First-principles data

Within MS-PBEl, a neutral missing Ir atom (v<sub>Ir</sub>) (site 2 of 4) in Y<sub>3</sub>ZrIr<sub>8</sub> (space group Cm) (36-atom cell, from the pure elements) (remark: doubtful: it includes the strain energy of another functional's geometry) is found to have a formation energy E<sub>f</sub> of 2.55 eV.

A neutral missing Zr atom (v<sub>Zr</sub>) in Mg<sub>3</sub>ZrIr<sub>4</sub> (space group P4/mmm) (32-atom cell, from the pure elements) was studied in PET-MAD-S 1.6 (machine-learned potential), where its formation energy E<sub>f</sub> equals 6.27 eV.